{"formula": "Si", "sg": "P63/mmc", "case": "(10-10) surface, hexagonal-diamond structure, 19.9 Å slab, relaxed in the 1×1 cell, cut between atomic planes 2.21 Å apart, for the Si atom 1.13 Å below the outermost atom", "xc": "r²SCAN", "outward displacement from the ideal bulk position [Å]": 0.04, "lateral displacement relative to the bulk-terminated position [Å]": 0.05, "q_Bader [e]": 0.19, "nearest-neighbor Si-Si distance [Å]": 2.334}
{"formula": "AlIr", "sg": "No. 221", "case": "(111)-oriented surface, 15.5 Å slab, relaxed in the 1×1 cell, cut between atomic planes 0.86 Å apart, with Al outermost on one side and Ir on the other, on the side cut with Ir outermost, for the outermost Ir atom", "xc": "r²SCAN", "remark": "r2SCAN probably overstates the clean faces' magnetism", "outward displacement from the ideal bulk position [Å]": -0.22, "lateral displacement relative to the bulk-terminated position [Å]": 0.00, "q_Bader [e]": -1.63, "nearest Ir–Al separation [Å]": 2.385}
{"formula": "NTa", "sg": "No. 225", "case": "(111)-oriented surface, 17.8 Å slab, relaxed in the 1×1 cell, cut between atomic planes 1.27 Å apart, with Ta outermost on one side and N on the other, on the side cut with N outermost, for the N atom 2.33 Å below the outermost atom", "xc": "r²SCAN", "remark": "in r2SCAN the structure is unstable, or nearly so, even before it's strained; may depend on the slab's thickness; the slab may have begun to change phase, so it may depend on the thickness; the clean faces are a reconstruction, which may need heat to form; the slab has begun to turn into another phase", "outward displacement from the ideal bulk position [Å]": 0.25, "lateral displacement relative to the bulk-terminated position [Å]": 1.78, "q_Bader [e]": -1.68, "nearest N–Ta separation [Å]": 2.241}
{"formula": "TiN", "sg": "Fm-3m", "case": "kink in the step along [010] on the (100) surface, unreconstructed, from the vicinal (13 -1 3) surface with kinks 6.3 Å apart and terraces 9.1 Å wide, the sort of kink that has 0.5 fewer N atoms than the crystal and its terraces would have, mean over the Ti atoms with 5 neighbours within 2.53 Å", "xc": "GGA-PBEsol", "displacement u⊥ from the bulk lattice site (normal to the vicinal plane, positive outwards) [Å]": -0.12, "average bond length change relative to bulk [%]": -1.5, "centre of the occupied d band (εd − EF) [eV]": -3.53}
{"formula": "BeTe", "sg": "No. 216", "case": "(110)-oriented surface, 20.0 Å slab, relaxed in the 1×1 cell, cut between atomic planes 2.00 Å apart, with Be and Te outermost on both sides, for the Be atom 0.63 Å below the outermost atom", "xc": "r²SCAN", "outward displacement from the ideal bulk position [Å]": -0.48, "lateral displacement relative to the bulk-terminated position [Å]": 0.39, "q_Bader [e]": 1.53, "nearest Be–Te separation [Å]": 2.378}
{"formula": "AlNi", "sg": "No. 221", "case": "kink in a step parallel to the [1-11] direction on the (110) facet, unreconstructed, from the vicinal (10 7 -2) surface with kinks 11.6 Å apart and terraces 8.5 Å wide, the sort of kink that has 0.5 more Al atoms than the crystal and its terraces would have, for the Ni atom with 13 neighbours within 2.98 Å", "xc": "GGA-PBEsol", "displacement u⊥ from the bulk lattice site (normal to the vicinal plane, positive outwards) [Å]": -0.01, "average bond length change relative to bulk [%]": 0.1, "centre of the occupied d band (εd − EF) [eV]": -2.33}
{"formula": "O2Sn", "sg": "No. 136", "case": "(101)-oriented surface, rutile-type structure, 15.9 Å slab, relaxed in the 1×1 cell, cut between atomic planes 1.03 Å apart, with O outermost on both sides, for the O atom 1.57 Å below the outermost atom", "xc": "r²SCAN", "outward displacement from the ideal bulk position [Å]": 0.08, "lateral displacement relative to the bulk-terminated position [Å]": 0.02, "q_Bader [e]": -1.26, "nearest O–Sn separation [Å]": 2.111}
{"formula": "Ir", "sg": "No. 225", "case": "[1-12]-oriented step edge on the (110) face, unreconstructed, one layer high, from the vicinal (7 5 -1) surface with terraces 6.6 Å wide, for the Ir atom with 7 neighbours within 3.25 Å", "xc": "GGA-PBEsol", "displacement u⊥ from the bulk lattice site (normal to the vicinal plane, positive outwards) [Å]": -0.14, "average bond length change relative to bulk [%]": -2.8, "centre of the occupied d band (εd − EF) [eV]": -3.01}
{"formula": "AlAs", "sg": "No. 216", "case": "(111)-oriented surface, 19.7 Å slab, relaxed in the 1×1 cell, cut between atomic planes 2.46 Å apart, with Al outermost on one side and As on the other, on the side cut with Al outermost, for the outermost As atom", "xc": "r²SCAN", "remark": "may depend on the slab's thickness", "outward displacement from the ideal bulk position [Å]": 0.21, "lateral displacement relative to the bulk-terminated position [Å]": 0.00, "q_Bader [e]": -2.06, "nearest As–Al separation [Å]": 2.421, "atomic magnetic moment [Bohr magnetons]": 0.03}
{"formula": "O2Si", "sg": "No. 152", "case": "(01-12)-oriented surface, α-quartz structure, 16.0 Å slab, relaxed in the 1×1 cell, cut between atomic planes 0.23 Å apart, with O outermost on one side and Si on the other, on the side cut with Si outermost, for the O atom 0.14 Å below the outermost atom", "xc": "r²SCAN", "remark": "a lower magnetic state may have been missed; may depend on the slab's thickness; the slab may have begun to change phase, so it may depend on the thickness; the clean faces are a reconstruction, which may need heat to form; the indices depend on the axes' setting, which may be turned 180° about c from the usual one", "outward displacement from the ideal bulk position [Å]": -0.06, "lateral displacement relative to the bulk-terminated position [Å]": 0.73, "q_Bader [e]": -1.60, "nearest O–Si separation [Å]": 1.687}
{"formula": "BaTiO3", "sg": "P4mm", "case": "(100) surface, tetragonal perovskite structure, 15.9 Å slab, relaxed in the 1×1 cell, cut between atomic planes 1.99 Å apart, with Ti and O outermost on one side and Ba and O on the other, on the side cut with Ti and O outermost, for the O atom 0.04 Å below the outermost atom", "xc": "r²SCAN", "remark": "in r2SCAN the structure is unstable, or nearly so, even before it's strained; may depend on the slab's thickness", "outward displacement from the ideal bulk position [Å]": -0.02, "lateral displacement relative to the bulk-terminated position [Å]": 0.07, "q_Bader [e]": -1.18, "nearest O–Ti separation [Å]": 1.773}
{"formula": "O3SrTi", "sg": "No. 221", "case": "(111)-oriented surface, cubic perovskite structure, 15.8 Å slab, relaxed in the 1×1 cell, a cut that shares one atomic plane's atoms between the two sides, with O outermost on one side and Sr and O on the other, on the side cut with O outermost, for the O atom 2.21 Å below the outermost atom", "xc": "r²SCAN", "remark": "in r2SCAN the structure is unstable, or nearly so, even before it's strained; may depend on the slab's thickness", "outward displacement from the ideal bulk position [Å]": -0.20, "lateral displacement relative to the bulk-terminated position [Å]": 0.29, "q_Bader [e]": -1.27, "nearest O–Ti separation [Å]": 1.821}